compound, space group, case, method, remark, surface energy per unit area [J/m²], expt.
(100) Ru5Ni surface, Pmn21, 8.1 Å film, PET-OMat-S (machine-learned potential), -, 2.95, -
(100) perovskite BaZrS3 surface, Pnma, 10.6 Å film, r2SCAN, -, 0.61, -
(100) TaRuO4 surface, Cmmm, 12.8 Å film, SevenNet-0 (machine-learned potential), -, 1.23, -
(001) cristobalite-type GeO2 surface, P41212, 9.1 Å film, PBEsol, doubtful: it includes the strain energy of another functional's geometry, 1.54, -
(110) NaLaO2 surface, I41/amd, 10.2 Å film, PW91, doubtful: it includes the strain energy of another functional's geometry, 1.14, -
(001) rocksalt ScN surface, -, 11.2 Å film, PET-OMAD-S (machine-learned potential), -, 1.36, -
(11-20) ordered Al0.5Ga0.5P surface, P3m1, 9.7 Å film, PET-OMat-S (machine-learned potential), -, 0.74, -
(100) BaMg2Pb2 surface, P4/nmm, 9.9 Å film, PBE, doubtful: it includes the strain energy of another functional's geometry, 0.50, -
(100) YTaO4 surface, P21, 10.2 Å film, PBE, doubtful: it includes the strain energy of another functional's geometry, 1.05, -
CoNi2Si6, P-3m1, "(10-10) surface, 6.6 Å film", PET-OMat-S (machine-learned potential), -, 1.49, -
(100) ordered Mg0.5Zn0.5Te surface, Pmn21, 6.7 Å film, PBE, -, 0.25, -
(0001) Na3As-type Na3P surface, -, 4.4 Å film, PBEsol, -, 0.36, -
(100) ZrWTe8 surface, P422, 19.4 Å film, revPBE, doubtful: it includes the strain energy of another functional's geometry, 0.06, -
(10-10) NiAl surface, R-3m, 5.5 Å film, PBEsol, -, 1.87, -
Cu2InAlO4, P-3m1, "(10-10) surface, 10.8 Å film", r2SCAN+rVV10, -, 0.79, -
HfZr, P-6m2, "(11-20) surface, 7.9 Å film", PBEsol, -, 1.94, -
(110) AlSb surface, -, 8.8 Å film, PBEsol+D3(BJ), doubtful: it includes the strain energy of another functional's geometry, 0.82, -
hcp Cu, P63/mmc, "(0001) surface, 8.3 Å film", EAM (force field), -, 1.17, Cu (Fm-3m): mean surface energy 1.75 J/m² (in ultra high vacuum or helium)
(001) FeNi2 surface, P2/m, 6.0 Å film, PBEsol, -, 2.47, -
thortveitite (Sc2Si2O7), -, "(110)-oriented surface, 15.2 Å film", r2SCAN, doubtful: it includes the strain energy of another functional's geometry, 1.04, -
(100) Sr2ZrTiO6 surface, I4/m, 11.2 Å film, PBE+U, doubtful: it includes the strain energy of another functional's geometry, 1.10, -
(100) WGe2 surface, I4/mmm, 8.3 Å film, r2SCAN, -, 2.04, -
(11-20) LuAuGe surface, P63mc, 8.9 Å film, PBE, -, 1.21, -
In2AlP3, P3m1, "(11-20) surface, 8.2 Å film", PET-OMat-S (machine-learned potential), -, 0.62, -
(100) W3Ge2Si4 surface, Fmm2, 4.6 Å film, PBE, doubtful: it includes the strain energy of another functional's geometry, 1.89, -
(11-20) HfNb2 surface, P-3m1, 7.1 Å film, PBEsol, -, 2.07, -
(110) HfSiO4 surface, I41/amd, 11.7 Å film, PBEsol, doubtful: it includes the strain energy of another functional's geometry, 1.38, -
(11-20) CsInO2 surface, P63/mmc, 8.5 Å film, LAK, doubtful: it includes the strain energy of another functional's geometry, 0.45, -
(11-20) hexagonal close-packed Ti surface, -, 5.9 Å film, PBE, -, 1.90, Ti (P63/mmc): mean surface energy 1.7 J/m²
(010) PdNiGe2 surface, Pmc21, 6.0 Å film, r2SCAN, -, 1.54, -
lautite (CuAsS), Pnma, "(100)-oriented surface, 11.2 Å film", r2SCAN, doubtful: it includes the strain energy of another functional's geometry, 0.47, -
(11-20) NbSiC2 surface, R3m, 9.6 Å film, optB88-vdW, doubtful: it includes the strain energy of another functional's geometry, 1.89, -